Simulation summary

When ZrCrSb [No. 62] is calculated with PET-OMat-S (machine-learned potential), the E_f is -0.26 eV atom⁻¹. We ran r²SCAN+rVV10 on In5Al3PSb7 [Pmm2] (remark: doubtful: it includes the strain energy of another functional's geometry) and found that its E_f is -0.21 eV atom⁻¹. We ran SevenNet-l3i5 (machine-learned potential) on BaPbSc4O8 [No. 6] and found that its E_f is -2.95 eV atom⁻¹. We ran PET-OMAD-S (machine-learned potential) on MgCdGe [No. 216] and found that its E_f is -0.12 eV atom⁻¹. We ran AM05 on Ag5Ni3 [No. 10] (remark: doubtful: it includes the strain energy of another functional's geometry) and found that its E_f is 0.17 eV atom⁻¹. When GaAl2As3 [No. 156] is calculated with rSCAN, the E_f is -0.57 eV atom⁻¹. We ran HSE06 hybrid DFT on Ir2RhSe8 [No. 2] (remark: doubtful: it includes the strain energy of another functional's geometry) and found that its E_f is -0.44 eV atom⁻¹. When Pt2Ni3CuAl6 [No. 38] is calculated with HSE06 hybrid DFT (remark: doubtful: it includes the strain energy of another functional's geometry), the E_f is -0.78 eV atom⁻¹.